Simulation summary

* IrMg$_3$Ca$_2$ (P6$_3$/mmc), (10$\bar{1}$0)-oriented surface, 15.3 Å film: DFT-r2SCAN density of states within about 0.2 eV of the Fermi energy 0.609 states/eV per atom
* CaMgGa2Al (I-4m2), (100) surface, 4.2 Å film: DFT-PBEsol density of states within about 0.2 eV of the Fermi energy 0.464 states/eV per atom
* LaPtPdIn (P-6m2): DFT-HSE06 density of states within about 0.2 eV of the Fermi energy 0.400 states/eV per atom
* Fe8Zn (I4/mmm), (110) surface, 11.9 Å film: DFT-PBEsol density of states within about 0.2 eV of the Fermi energy 1.169 states/eV per atom, spin polarisation in the vicinity of the Fermi level -22.62 %, largest local spin magnetic moment μ$_{spin}$ 2.599 μB